| crystal | symmetry | system | theory | density of states within about 0.2 eV of the Fermi energy [states/eV per atom] | spin polarisation in the vicinity of the Fermi level [%] | largest on-site spin moment [Bohr magnetons] |
|---|---|---|---|---|---|---|
| Fe3CoMn2 | C2/m | -1.6% biaxial strain in the (001) plane | r2SCAN meta-GGA | 1.379 | 3.81 | 2.398 |